DFT results

crystal & symmetry & case & method & remark & result \\
\hline
CdHfAs2O8 & I-4m2 & - & PBEsol & doubtful & hole effective mass (harmonic mean over directions) 1.043 m_e \\
hexagonal pentatantalum trisilicide & P6_3/mcm & neutral silicon on the tantalum site (Si_Ta) (8-fold site), supercell of 32 atoms & PBE & - & N(E) within ~0.4 eV of E_F 0.625 states/eV per atom \\
ordered Cs1.5K0.5Se3 & Cm & - & PET-MAD-S 1.6 (machine-learned potential) & - & enthalpy of formation -0.98 eV atom⁻¹ \\
ordered MoS0.5Se1.5 & Cm & two-dimensional (2D) nanosheet, number of layers: 2 & PBE+D3(BJ) & doubtful & ionization energy 4.74 eV \\
RuCoAl2 & R-3m & - & LDA+SOC & - & N(E) within ~0.4 eV of E_F 0.687 states/eV per atom \\
Hf4Sn3 & P6/mmm & - & PBEsol & - & mass density 11.81 g/cm3; average nearest-neighbor distance ⟨d_NN⟩ 2.844 Å; lattice parameter along the a axis 5.732 Å; c 5.289 Å; average bond length from Sn to its 12 closest atoms 3.055 Å \\
PtTe & R-3m & neutral interstitial nitrogen (N_i), supercell of 28 atoms & PBE & - & maximum atomic displacement in the host lattice 0.233 Å \\
aluminium antimonide & - & neutral antimony on the aluminum site (Sb_Al), 32-atom supercell, Sb-rich conditions & r2SCAN & doubtful: it includes the strain energy of another functional's geometry & formation enthalpy 1.37 eV \\